Calculated properties

crystal & space group & case & functional & remark & result & lab value \\
\hline
ScHSSe & Cmc2$_{1}$, orthorhombic & - & r2SCAN+D3(BJ) & - & mean atomic volume 21.5 Å^3/atom & - \\
NaCdSi & P4/nmm, tetragonal & - & r2SCAN & - & density ρ 3.960 g/cc; mean nearest-neighbor separation 2.866 angstrom; lattice parameter along the a axis 4.268 angstrom; c-axis length 7.528 angstrom; average Cd-site bond length (4 nearest neighbors) 2.760 angstrom & - \\
TiPd3Au2 & Cmmm & - & r2SCAN & - & lattice parameter along the a axis 4.023 angstrom; unit-cell parameter b 12.13 angstrom; c-axis length 3.860 angstrom; density ρ 13.42 g/cc; mean nearest-neighbor separation 2.743 angstrom & - \\
BaZn2Si2O7 & Cmcm & +3% shear strain between [100] and [001] & HSE06 & - & calculated direct band gap 5.414 eV; median optical transition energy 13.41 eV & - \\
Ti$_{3}$Au$_{2}$In & P4/mmm, tetragonal & at 8 GPa & PBEsol & - & calculated bandgap 0.00 eV & - \\
Nb$_{2}$Cu & P6$_{3}$/mmc, hexagonal & at 20 GPa & LDA & - & mean density of states in a window of roughly ±0.2 eV centred on E$_{F}$ 0.806 states/eV per atom & - \\
Sr$_{2}$MoO$_{5}$ & C2, monoclinic & - & HSE06 & - & mean atomic volume 17.4 Å^3/atom & - \\
Ti2MoRh & P4/mmm & P4/mmm order with 33% unlike pairs & MACE-MPA-0 (machine-learned potential) & - & energy relative to the ordered Fm$\bar{3}$m structure -7.649 meV per atom & - \\
NbAg & P4/mmm & - & AM05 & - & mean atomic volume 16.7 Å^3/atom & - \\
Na$_{2}$SnBrI$_{3}$ & I4mm, tetragonal & at 3 GPa & HSE06 & - & mean atomic volume 37.0 Å^3/atom & - \\
MoVTe4 & P-3m1 & - & r2SCAN+rVV10 & - & mean atomic volume 26.0 Å^3/atom & - \\
HfNiAl & P$\bar{6}$2m, hexagonal & -2.4% uniaxial strain along [1-100] & r2SCAN & doubtful & energy relative to the unstrained structure 2.466 meV per atom & - \\
CuFeS2 & I-4 & +1.5% uniaxial strain along [001] & PBEsol & - & lattice parameter along the a axis 5.124 angstrom; c-axis length 10.34 angstrom; density ρ 4.490 g/cc; mean nearest-neighbor separation 2.210 angstrom; minimum distance from S to its nearest neighbors 2.193 angstrom; longest S bond length in the first coordination shell 2.257 angstrom & unstrained CuFeS2 (tetragonal, I-42d): density = 4.2 g/cm³ (298 K) \\
Mg$_{2}$CdI$_{6}$ & C2/m, monoclinic & at 2 GPa & DSH & - & calculated direct band gap 4.270 eV & - \\
SiI3 & R-3 & - & r2SCAN+D3(BJ) & - & hole conductivity effective mass (directional harmonic mean) 1.352 m₀; G$_{Hill}$ 4.99 GPa; E$_{VRH}$ 12.25 GPa; elastic constant C$_{11}$ 16.89 GPa; elastic constant C$_{12}$ 4.10 GPa & - \\
Fe6CoGe & P4/mmm & - & PBEsol & - & formation energy -0.07 eV/atom & - \\